compound & system & theory & remark & C_Q(⁶⁷Zn) [MHz] \\
\hline
InGaZnO4 (amorphous, quench rate = 270 K/ps) & Zn atom (bonded to 4 O at 1.88 to 2.11 Å), defect-free, quenched sample 7 & LAK on r2SCAN geometries & such values missed their lab check; a learned potential made the glass & 24.7 \\